spin-polarised G0W0@HSE06 gives monoclinic Mn2V3O8 [C2/m] an onset of empty d states above E_C in HSE06-based G0W0 of 0.00 eV.

r2SCAN predicts that orthorhombic Mn3Fe5 [Cmmm] has a formation energy of 0.08 eV per atom.

r²SCAN+rVV10 gives triclinic Lu2Cu(SO4)2(TeO3)2 [P-1] a net spin moment of 0.00 Bohr magnetons per atom.

r2SCAN predicts that the (010) surface of Y3Au [Pnma] has a surface energy of 1.08 J/m².

r2SCAN gives orthorhombic ordered Ta0.5Nb1.5Ni [Fmm2] a shear modulus of 72.5 GPa and a Young's modulus of elasticity of 195 GPa.

r2SCAN predicts that orthorhombic MnZnGe(013) surface [Cmcm] has a surface energy of 0.62 J/m².

r2SCAN predicts that orthorhombic La12Co5In [Immm] has a ρ_calc of 6.70 g/cm3, an energy above the convex hull of competing phases of 32 meV atom⁻¹, a cohesive energy of 4.17 eV per atom and a DOS at the Fermi level of 0.65 per eV per atom.

PBEsol+DMFT at 600 K with a fixed double counting gives MnCoCuGe2 [P3m1] (double counting: fixed, bands: pbesol, kelvin: 600) a magnetic-ion share of the DMFT DOS at the gap edge where that share is smaller (0 if gapless or if a wide band sets the gap) of 0.00 %.

the RPA on formation and cohesion (on r²SCAN's orbitals) predicts that tetragonal Mg2Pt3Sn2 [P-4m2] (remark: from white Sn) has an ACFDT-RPA formation energy of -0.67 eV per atom.

r²SCAN+rVV10 gives Ca3SnSe4 [P4/mmm] a mean atomic volume of 26.2 A^3/atom.

r²SCAN+rVV10 predicts that cubic potassium hexabromotellurate has a ρ_calc of 3.80 g/cm3, an energy above the convex hull of competing phases of 23 meV atom⁻¹ and a cohesive energy of 2.60 eV per atom.

r2SCAN gives orthorhombic MgMo2O5 [Cmcm] a net spin moment of 0.00 Bohr magnetons per atom.

r2SCAN predicts that monoclinic Na2P [C2/m] has a ρ_calc of 1.93 g/cm3 and a cohesive energy of 2.27 eV per atom.

r2SCAN gives the (201) surface of Sc3TaN4 [Cmmm] a work function φ of 2.12 eV.

r2SCAN gives trigonal Sc3Ni2Ir [P-3m1] a net spin moment of 0.02 Bohr magnetons per atom.

r2SCAN gives ThCr2Si2-type LaIr2Si2 a ρ_calc of 10.91 g/cm3, an energy above the convex hull of competing phases of -87 meV atom⁻¹, a cohesive energy of 6.62 eV per atom and a DOS at the Fermi level of 0.31 per eV per atom.

r2SCAN predicts that Tb5GeSi2 [I4/mcm] has a mean atomic volume of 24.4 A^3/atom.

In the lab, TiO2 (P42/mnm) shows a density of 4.25 g/cm³ (rutile). r²SCAN+U+rVV10 predicts that rutile titanium dioxide has a ρ_calc of 4.26 g/cm3 and an energy above the convex hull of competing phases of 5 meV atom⁻¹.

r2SCAN predicts that orthorhombic SrNiN [Pnma] (remark: the magnetic order is undecided) has a maximum on-site magnetic moment of 0.60 μ_B, a μ_0M of 0.07 T, a spin polarization ratio at the Fermi energy (absolute value) of 15 % and an energy of the lowest non-ferromagnetic order relative to the ferromagnetic state of -24 meV per magnetic atom.

r2SCAN gives monoclinic As2TeSe2 [C2/m] a ρ_calc of 5.24 g/cm3, an energy above the convex hull of competing phases of 14 meV atom⁻¹ and a cohesive energy of 2.70 eV per atom.

HSE06 predicts that Ba3Ga(BO3)3 [R-3] has a theoretical smallest valence-to-conduction band separation at the same k-point of 6.04 eV and a theoretical band gap including spin-orbit coupling of 5.87 eV.

r2SCAN predicts that orthorhombic Hf6NiAl2(010) surface [Ama2] (no spin) has a surface energy of 2.08 J/m².

r2SCAN gives TiNb2C2 [R-3m] a ρ_calc of 6.83 g/cm3, an energy above the convex hull of competing phases of -14 meV atom⁻¹, a cohesive energy of 7.32 eV per atom and a DOS at the Fermi level of 0.23 per eV per atom.

r²SCAN+rVV10 predicts that orthorhombic Ra2GeS4 [Pnma] has a shear modulus of 17 GPa and a Young's modulus of elasticity of 44 GPa.